CHCOH* → CHCO* + H* on Rh(100) by optB88-vdW//rev-vdW-DF2 (remark: not checked against measurements) -> ΔE of reaction with adsorbates at infinite separation 0.12 eV
decomposition CHCHCHCC* → CHCHCH* + C2* on CuAl(001) in its η2 phase (Al/Cu-terminated, axes b < c < a) by RPBE//rev-vdW-DF2 (remark: not checked against measurements; the surface itself rearranges) -> ΔE of reaction with adsorbates at infinite separation 0.16 eV
the reaction cyclo[CH(O)CH2CH2CHCHCH2CH2CH]* → cyclo[CCH(O)CH2CH2CHCHCH2CH2]* + H* on Ir(100) by rev-vdW-DF2 (remark: not checked against measurements) -> ΔE of reaction with adsorbates at infinite separation -0.98 eV
CH2C(O)CCHCHC* → CHC(O)CCHCHC* + H* on Pt(111) by optB88-vdW//rev-vdW-DF2 (remark: not checked against measurements) -> ΔE of reaction with adsorbates at infinite separation -0.04 eV